DFT results

compound, symmetry, case, method, remark, result
NaCrF6, Fm-3m, on the lattice of NaMoF6, MS-PBEl, -, net magnetization 0.12 Bohr magnetons per atom
Ag₃GeF₇, R3m, "uniaxially strained by +3% along [11-20], zero transverse strain", GW (G₀W₀@HSE06), -, calculated band gap 4.02 eV
CaAuHg3, I4mm, -, DFT (LDA), doubtful: it includes the strain energy of another functional's geometry, E_f -0.38 eV/atom
CuZnP₂O₇, C2/c, -, DFT (PBEsol), -, volume 10.9 Å³/atom